DFT results

| Compound | Space group | Case | Theory | Remark | Result |
|---|---|---|---|---|---|
| HfO6SrTi2 | P4/mmm | under 2 GPa pressure | DFT (r2SCAN) | - | D(E) averaged from about 0.2 eV below to about 0.2 eV above EF 0.462 states/eV per atom |
| Cu4GeLa2Sb3 | P-4m2 | - | DFT (r2SCAN) | doubtful | D(E) averaged from about 0.2 eV below to about 0.2 eV above EF 0.219 states/eV per atom |
| Ag7Co | Fm-3m | - | DFT-PBEsol | not the ground state | D(E) averaged from about 0.2 eV below to about 0.2 eV above EF 0.579 states/eV per atom; DOS spin polarization near EF -50.83 %; GH 39.55 GPa; E_VRH 107.1 GPa; elastic tensor component C11 151.2 GPa; elastic tensor component C12 107.5 GPa |
| CoNiRu3Si5 | P4mm | under 8 GPa pressure | DFT-PBEsol | - | D(E) averaged from about 0.2 eV below to about 0.2 eV above EF 0.308 states/eV per atom |
| AgCo4IrTi2 | P4/mmm | - | optB86b-vdW | - | D(E) averaged from about 0.2 eV below to about 0.2 eV above EF 1.012 states/eV per atom |
| IrTi7 | P2/m | - | vdW-DF | - | D(E) averaged from about 0.2 eV below to about 0.2 eV above EF 1.608 states/eV per atom |
| BeCo2Si | P4/mmm | - | DFT (LDA) | - | D(E) averaged from about 0.2 eV below to about 0.2 eV above EF 0.403 states/eV per atom; mean Fermi velocity ⟨vF⟩ 2.719 10⁵ m/s |
| Br6Rb2U | Fm-3m | +4.5% biaxial (001) strain at constant perpendicular cell length | DFT-PBEsol | doubtful | D(E) averaged from about 0.2 eV below to about 0.2 eV above EF 1.107 states/eV per atom; DOS spin polarization near EF 100 % |
| C3SiVW | P3m1 | - | DFT (r2SCAN) | - | D(E) averaged from about 0.2 eV below to about 0.2 eV above EF 0.409 states/eV per atom |
| MoSi2Ta5 | P-4m2 | - | mBEEF | - | D(E) averaged from about 0.2 eV below to about 0.2 eV above EF 0.827 states/eV per atom |
| HoFe3Au2 | P6/mmm | on the lattice of HoFe3Cu2 | hybrid DFT (HSE06) | doubtful: the run may have ended in a false, metastable or unconverged electronic or spin state | D(E) averaged from about 0.2 eV below to about 0.2 eV above EF 1.070 states/eV per atom; DOS spin polarization near EF -72.42 %; maximum spin magnetic moment on a single atom 3.431 μB |
| PbSe2Zn | P4/mmm | - | DFT (r2SCAN) | - | D(E) averaged from about 0.2 eV below to about 0.2 eV above EF 0.188 states/eV per atom; mean Fermi velocity ⟨vF⟩ 7.370 10⁵ m/s |
| CNa4SSr | P-6m2 | - | WC | - | D(E) averaged from about 0.2 eV below to about 0.2 eV above EF 0.221 states/eV per atom |
| diniobium carbide | P-3m1 | +1% (11-20) biaxial strain | hybrid DFT (HSE06) | - | D(E) averaged from about 0.2 eV below to about 0.2 eV above EF 0.219 states/eV per atom; mean Fermi velocity ⟨vF⟩ 3.573 10⁵ m/s; E_strain 3.772 meV atom⁻¹; half-trace of the in-plane stress tensor (compression negative) 4.536 GPa |
| Cl3KTi | P6_3/mmc | - | r²SCAN+SOC | - | D(E) averaged from about 0.2 eV below to about 0.2 eV above EF 0.412 states/eV per atom; maximum spin magnetic moment on a single atom 0.917 μB; largest magnitude of the atomic orbital moment μL 0.016 μB |
| ordered YTe0.5S0.5 | P6_3/mmc | - | hybrid DFT (HSE06) | - | D(E) averaged from about 0.2 eV below to about 0.2 eV above EF 0.207 states/eV per atom; GH 47.03 GPa; E_VRH 118.2 GPa; elastic tensor component C11 123.2 GPa; elastic tensor component C12 48.72 GPa; elastic tensor component C13 62.02 GPa |